InGaZnO4 (amorphous, quench rate = 3 K/ps), O atom (neighbours Ga at 1.90 Å (which has 3 O), Zn at 1.95 Å (4 O), Zn at 2.00 Å (4 O), Zn at 2.05 Å (4 O); 2.84 Å from the defect) at an O vacancy (charge +1; the missing O was bonded to 1 Ga and 3 Zn; nearest metals Ga at 1.9 Å, Zn at 2.1 Å, Zn at 2.8 Å, Zn at 3.1 Å and Ga at 3.3 Å) / LAK on r2SCAN geometries (remark: not checked against measurements; a learned potential made the glass; it may ionize in a larger cell; this form is never the stable one in HSE06) / A_iso(¹⁷O): -67.0 MHz / smallest-magnitude principal value of the ¹⁷O hyperfine tensor: -55.3 MHz / ¹⁷O HFC tensor principal value of intermediate magnitude: -55.5 MHz / largest-magnitude principal value of the ¹⁷O hyperfine tensor: -90.2 MHz